First-principles data

crystal	case	theory	remark	result
the reaction SiI3OCH3* → SiI2OCH3* + I* on Si-terminated NbSi2(10-12)	-	harmonic transition-state theory on optB88-vdW//rev-vdW-DF2	the same calculation in rev-vdW-DF2 missed its lab check on barriers; further bonds break past the saddle	log10 of the forward rate constant in s⁻¹ at 200 °C 12.2; log10 of the forward rate constant in s⁻¹ at 300 °C 12.3; log10 of the forward rate constant in s⁻¹ at 400 °C 12.5; log₁₀(k_−1/s⁻¹), reverse step, per site with θ = 1 for each reacting adsorbate, T = 300 °C -1.6; log10 of the reaction probability per gas-surface collision at 300 °C 0.0
reaction Sc(N(CH3)2)3* → Sc(N(CH3)2)2* + N(CH3)2* on Al/Sc-terminated Al3Sc(111) precovered with 10.3 Sc per nm²	2.03 nm² surface supercell	harmonic transition-state theory on r2SCAN+rVV10//rev-vdW-DF2	the same calculation in rev-vdW-DF2 missed its lab check on clean surfaces' barriers; may include the slab's own magnetism; may be too fast, as any rise to the separated fragments isn't counted	log10 of the forward rate constant in s⁻¹ at 200 °C 5.1; log10 of the forward rate constant in s⁻¹ at 300 °C 6.4; log10 of the forward rate constant in s⁻¹ at 400 °C 7.3; log10 of the reaction probability per gas-surface collision at 300 °C 0.0
the reaction AlCl3F* → AlCl3* + F* on Al/Ru-terminated RuAl(110)	-	harmonic transition-state theory on RPBE//rev-vdW-DF2	DFT didn't follow the whole path	log10 of the forward rate constant in s⁻¹ at 200 °C 3.7; log10 of the forward rate constant in s⁻¹ at 300 °C 5.4; log10 of the forward rate constant in s⁻¹ at 400 °C 6.5; log₁₀(k_−1/s⁻¹), reverse step, per site with θ = 1 for each reacting adsorbate, T = 300 °C 8.1
the reaction HI* → H* + I* on Mo(110) precovered with 8.9 Cl per nm²	1.12 nm² cell	harmonic transition-state theory on RPBE//rev-vdW-DF2	the layer rearranges into a higher form than its reference, and a lower one may exist; the barrier may be too low, as DFT didn't follow the whole path; the reactant is unbound in this method, so this means little	log10 of the forward rate constant in s⁻¹ at 200 °C 1.6; log10 of the forward rate constant in s⁻¹ at 300 °C 3.4; log10 of the forward rate constant in s⁻¹ at 400 °C 4.6